First-principles data

Formula & Symmetry & System & Functional & Remark & Result \\
\hline
diamond cubic Si & - & substitutional gold impurity, in the growth environment that most promotes this defect & r²SCAN with HSE06 band edges & - & formation energy in the -3 charge state with the Fermi level at the valence band maximum 5.32 eV \\
Au3VTe4 & P-43m & 197Au Mössbauer spectrum & r²SCAN+rVV10 & - & gold quadrupole splitting Δ -1.02 mm/s; Au-site V_zz -9.65 ×10²¹ V/m²; η of the EFG at Au 0.00 \\
Li4GeIrO6 & C2, No. 5 & - & r2SCAN meta-GGA & - & computed band gap with SOC 0.46 eV \\
InBiS2 & P21/m, No. 11 & - & r²SCAN+rVV10 & - & Bi-site V_zz 90.3 ×10²¹ V/m²; η of the EFG at Bi 0.14; modulus of the bismuth nuclear quadrupole coupling e²Qq/h 922 MHz; highest ν_NQR(Bi) 153 MHz; In-site V_zz -7.01 ×10²¹ V/m²; η of the EFG at In 0.64 \\
FeNi3Al4 & P4/mmm & - & r2SCAN meta-GGA & - & Néel temperature T_N 224 K; mean-field critical temperature 388 K; Weiss temperature -56 K; magnon bandwidth 261 meV; highest magnon speed 63 km s⁻¹ \\
LiLa2IrO6 & P21/c & - & r2SCAN meta-GGA & - & Ir-site V_zz 23.1 ×10²¹ V/m²; η of the EFG at Ir 0.22; modulus of the iridium nuclear quadrupole coupling e²Qq/h 455 MHz; highest ν_NQR(Ir) 229 MHz \\
Ti4CuSe8 & F-43m, No. 216 & - & r2SCAN meta-GGA & - & magnetic Curie temperature 28 K; spin-wave exchange stiffness D 460 meV Å²; exchange stiffness constant A_ex 0.41 pJ/m \\
I41md TaP(001) on I4/mmm Ba2ZrS4(001) & - & - & r²SCAN+rVV10 with HSE06 band edges & this method failed a lab check: a barrier's change between two metals on one substrate & Φ_Bn 0.12 eV; Φ_Bp 1.24 eV \\